First-principles data

compound & symmetry & system & functional & remark & result \\
\hline
SrSnO₃ (strontium tin oxide) & #74 & - & r²SCAN & doubtful: it includes the strain energy of another functional's geometry & E_f -2.50 eV per atom \\
Nb (niobium metal) & - & ε_biax = -1.5% in the (001) plane & GGA-PBE & - & electronic DOS in a window of about ±0.2 eV centered on the Fermi energy 1.513 states/eV per atom; average Fermi velocity 5.556 10⁵ m/s; strain energy per atom 6.345 meV/atom; mean in-plane stress σ∥ (positive = tensile) -3.719 GPa \\
Ge₂O₆Zr & #71 & - & SevenNet-l3i5+D3(BJ) (machine-learned potential) & - & V/N 10.2 Å^3/atom \\
gamma-TiAl & P4/mmm & on the lattice of TiGa & r²SCAN & without LO-TO splitting & highest-frequency Γ mode without LO–TO splitting 345 1/cm \\